Simulation summary

(11-20) Pt2Sn3 surface (space group R-3c, rhombohedral), 10.2 Å film / r2SCAN+SOC / work function: 4.28 eV
BaSnBi2, (001) film, about 9 Å thick (on the ordered crystal's own axes) / PBEsol+D3(BJ) / work function: 3.88 eV
(001) Hf4AuS8 surface (space group F-43m, cubic), 10.4 Å film / DFT (PBEsol) / work function: 4.74 eV
MgSc3Zn (space group Cmcm), (001) surface, 9.4 Å film / EV93 / work function: 3.21 eV
Ca2AlF8, (100) film, about 13 Å thick (on the ordered crystal's own axes) / optB88-vdW / work function: 7.80 eV
(110) AuAgIn surface (space group I4mm, tetragonal), 11.2 Å film / HISS (remark: doubtful) / work function: 4.43 eV
(100) AuAg2In surface (space group I-4m2, tetragonal), 4.2 Å film / MS1 / work function: 4.29 eV
(100) CaIrPtSi2 surface (space group P4/nmm, tetragonal), 6.1 Å film / DFT (PBEsol) / work function: 4.17 eV
(110) MgAu2Bi surface (space group P4/mmm, tetragonal), 9.7 Å film / DFT (PBEsol) / work function: 4.09 eV
Nb4NiInC2 (space group P-6m2), (11-20) surface, 4.7 Å film / DFT (PBEsol) / work function: 3.92 eV
(100) Hf5N4 surface (space group I4/m, tetragonal), 10.6 Å film / BEEF-vdW / work function: 3.14 eV
(11-20) Au3Ag2In4 surface (space group P3m1, trigonal), 9.0 Å film / DFT (PBEsol) / work function: 4.43 eV